Formula, Symmetry, Case, Theory, Remark, log₁₀ solubility of B (B/host atomic ratio) at 100 °C, log₁₀ solubility of B (B/host atomic ratio) at 400 °C, log₁₀ solubility of B (B/host atomic ratio) at 800 °C
cobalt monosilicide, No. 198, "Bᵢ, under 1 bar each of B2H6 and H2, if no compound forms", RPBE on rescaled r²SCAN geometries, not checked against measurements, -30.5, -14.9, -7.5
vanadium(IV) carbide, No. 225, "Bᵢ, under 1 bar each of B2H6 and H2, if no compound forms", DFT-r2SCAN, "not checked against measurements; run without spin, though r2SCAN would give the crystal moments", -18.2, -7.9, -3.0